DFT results

Formula	Space group	Case	Theory	Remark	Surface energy [J/m2]
(110) V<sub>2</sub>MoSi surface	Ama2	9.6 Å film	OFR2	doubtful: it includes the strain energy of another functional's geometry	2.85
(110) NbRu<sub>3</sub>Ge<sub>2</sub> surface	P4/mmm	10.6 Å film	r²SCAN+D3(BJ)+SOC	-	2.04
(101) Nb<sub>5</sub>Cr<sub>4</sub>Al surface	P4/mmm	12.2 Å film	PBEsol	-	2.78
TaO2	P21/c	(001) surface, 5.1 Å film	SG4	doubtful: it includes the strain energy of another functional's geometry	0.94
(100) VW<sub>4</sub>Si<sub>3</sub> surface	I4/mcm	9.6 Å film	rev-vdW-DF2	doubtful: it includes the strain energy of another functional's geometry	3.23
Mg3La4Co2	P2/m	(110) surface, 13.2 Å film	PBEsol	-	0.96
Nb4GeSe8	F-43m	(001) surface, 5.2 Å film	r2SCAN	-	0.33
(10-10) UAu<sub>2</sub> surface	P6/mmm	16.6 Å film	PBEsol	not the ground state	1.69
(110) Ti<sub>2</sub>RuAu surface	P4/mmm	4.3 Å film	HSE12s+SOC	doubtful: it includes the strain energy of another functional's geometry	1.83
(11-20) Na<sub>2</sub>CdSTe surface	P3m1	4.6 Å film	PET-OMat-S (machine-learned potential)	-	0.23
(010) GeSi<sub>3</sub>C<sub>3</sub>Sn surface	Amm2	13.8 Å film	PET-OMat-S (machine-learned potential)	-	1.25
(010) Zr<sub>2</sub>ZnAl surface	Amm2	10.1 Å film	MACE-MPA-0 (machine-learned potential)	-	1.59
ZrTi2Nb6	C2/m	(100) surface, 9.6 Å film	HSE06	doubtful: it includes the strain energy of another functional's geometry	2.51
Ti4AuC2As	P-6m2	(11-20) surface, 4.6 Å film	r²SCAN+SOC	doubtful: it includes the strain energy of another functional's geometry	2.14
La3PdSn3Ge2	P-62m	(10-10) surface, 19.8 Å film	BEEF-vdW	doubtful: it includes the strain energy of another functional's geometry	0.68
(10-10) BaCaF<sub>2</sub> surface	R-3m	6.3 Å film	HSE06	doubtful: it includes the strain energy of another functional's geometry	0.51
(100) Ca<sub>2</sub>Pd<sub>2</sub>Bi surface	P4/mbm	3.9 Å film	r²SCAN+rVV10+SOC	-	0.98
(100) Cs<sub>2</sub>PdH<sub>4</sub> surface	P4<sub>2</sub>/mnm	12.2 Å film	MACE-MPA-0 (machine-learned potential)	-	0.26
(001) In<sub>2</sub>HfCl<sub>2</sub>Br<sub>4</sub> surface	C2/m	17.9 Å film	vdW-DF-cx	doubtful: it includes the strain energy of another functional's geometry	0.13
(11-20) CsScGeBr<sub>6</sub> surface	P312	7.0 Å film	PBEsol	-	0.11
(10-10) Cd<sub>5</sub>ZnS<sub>2</sub>Se<sub>4</sub> surface	P31m	12.6 Å film	MACE-MPA-0 (machine-learned potential)	-	0.26
Ti4C	R-3m	(10-11) surface, 5.1 Å film	r2SCAN	-	2.09
(11-20) LaZrSbO<sub>6</sub> surface	P312	10.8 Å film	HSE06	-	1.20
(010) ScAlO<sub>3</sub> surface	P2<sub>1</sub>/m	6.5 Å film	HSE06	-	1.54
(11-20) Cd<sub>2</sub>SnS<sub>2</sub>Se surface	P3m1	9.9 Å film	PBEsol	-	0.51
Y5RhAu4	P4/mmm	(110) surface, 5.0 Å film	LDA	doubtful: it includes the strain energy of another functional's geometry	1.35
(001) Ti<sub>3</sub>CuAl<sub>2</sub> surface	P2/m	20.5 Å film	HSE06	doubtful: it includes the strain energy of another functional's geometry	1.95
(10-11) Sc<sub>2</sub>Ag<sub>2</sub>C surface	R-3m	11.2 Å film	optB86b-vdW	doubtful: it includes the strain energy of another functional's geometry	1.22
Ir4PtAl5	P4/mmm	(110) surface, 8.3 Å film	r2SCAN	-	2.15
(11-20) Pd<sub>3</sub>Ni<sub>4</sub> surface	R3m	3.9 Å film	PBEsol	-	2.16
(100) Mg<sub>2</sub>SnSiP<sub>4</sub> surface	I-4	11.6 Å film	HSE06	-	1.00
(100) RhCoP surface	P4/nmm	14.0 Å film	SevenNet-l3i5 (machine-learned potential)	-	1.77